DFT-PBE predicts that the (0001) face of rhombohedral bismuth (#166) (slab thickness = 3.9 Å) has an E_vac − E_VBM of 4.65 eV.
PW91 predicts that a neutral Al vacancy (site 2 of 3) in GaAl3B2N6 (Cm) (36-atom cell, from the pure elements) (remark: doubtful: it includes the strain energy of another functional's geometry) has an energy of formation of 7.65 eV.